| formula | symmetry | case | theory | volume [Å³/atom] |
|---|---|---|---|---|
| C$_{6}$Pb$_{2}$Si$_{3}$Sn | P1 | - | r2SCAN meta-GGA | 14.0 |
| Cr5Al2CN2 | R-3m | no spin | GGA-PBEsol | 10.3 |
| AsAuO$_{2}$Ti$_{4}$ | P$\bar{6}$m2 | - | GGA-PBEsol | 12.9 |
| Mg3Cu4In | I4/mmm | - | r2SCAN meta-GGA | 15.4 |